Calculated properties

According to r²SCAN+rVV10, butyl(dimethylamino)dimethylsilane adsorbed on bare Mo(110) (1.12 nm² cell) (remark: crowded by its periodic images) has a molecular ΔE_ads (negative for binding) of -1.66 eV.
According to ωB97M-V//r²SCAN+rVV10, H2 adsorbed on methylated amorphous SiO2 (a model of SiOCH), with 2.8 Si-CH3 and 1.4 OH per nm², carrying the product of Mo(CO)6 → Mo(CO)5* + CO (surface cell area 1.45 nm²) (remark: not checked against measurements; one patch of a glass that a learned potential made; the slab may have a lower form) has a molecular ΔE_ads (negative for binding) of -0.09 eV.
At the r²SCAN+rVV10 level, W(CO)6 adsorbed on a full inhibitor layer of (dimethylamino)trimethylsilane (bound by SiMe3(NMe2) + H* → SiC3H9* + C2H7N; 2.7 per nm²) on OH-terminated amorphous Al2O3 (7.2 OH nm⁻²) (surface cell area 1.11 nm²) (remark: not checked against measurements; one patch of a glass that a learned potential made; the slab has a lower form) shows a molecular ΔE_ads (negative for binding) of -0.63 eV.
According to optB88-vdW//r²SCAN+rVV10, HfCl4 adsorbed on a full inhibitor layer of 3-hexyne (bound by hexyne → C6H9* + ½ H2; 3.2 per nm²) on bare Ru(0001) (1.57 nm² cell) (remark: not checked against measurements) has a molecular ΔE_ads (negative for binding) of -0.58 eV.
According to r²SCAN+rVV10, NH3 adsorbed on a full inhibitor layer of (dimethylamino)trimethylsilane (bound by SiMe3(NMe2) → SiC5H14N* + ½ H2; 2.0 per nm²) on W(110) (clean surface) (surface cell area 1.48 nm²) (remark: this method missed its lab check on layers' densities and losses; includes a rearrangement of the surface) has a molecular ΔE_ads (negative for binding) of -0.40 eV.
At the r²SCAN+rVV10 level, (2,4-dimethylpentadienyl)(ethylcyclopentadienyl)ruthenium adsorbed on β-Si3N4(0001) with surface group densities of 6.0 nm⁻² (OH) and 6.0 nm⁻² (NH) (surface cell area 1.50 nm²) (remark: not checked against measurements; the slab has a lower form) shows a molecular ΔE_ads (negative for binding) of -1.01 eV.
At the r²SCAN+rVV10 level, tricarbonyl(1,3-cyclohexadiene)ruthenium adsorbed on a full inhibitor layer of butanethiol (bound by BuSH → C4H9S* + ½ H2; 5.6 per nm²) on TiN(100) (clean surface) (surface cell area 1.78 nm²) (remark: not checked against measurements; its electronic state is in doubt; the reference layer relaxed to a lower form) shows a molecular ΔE_ads (negative for binding) of -0.42 eV.
According to rev-vdW-DF2//r²SCAN+rVV10, methoxo(methyl)bis(methylcyclopentadienyl)hafnium adsorbed on a full inhibitor layer of bis(dimethylamino)dimethylsilane (bound by SiMe2(NMe2)2 + H* → SiC4H12N* + C2H7N; 1.7 per nm²), less one molecule per cell, on OH-terminated amorphous HfO2 (6.7 OH nm⁻²) (surface cell area 1.19 nm²) (remark: not checked against measurements; one patch of a glass that a learned potential made) has a molecular ΔE_ads (negative for binding) of -1.23 eV.
At the r²SCAN+rVV10 level, tricarbonyl(2,3-dimethylbutadiene)ruthenium adsorbed on a full inhibitor layer of aniline (bound by aniline → C6H6N* + ½ H2; 5.4 per nm²), less one molecule per cell, on Cu(111) (clean surface) (surface cell area 1.48 nm²) (remark: not checked against measurements) shows a molecular ΔE_ads (negative for binding) of -0.51 eV.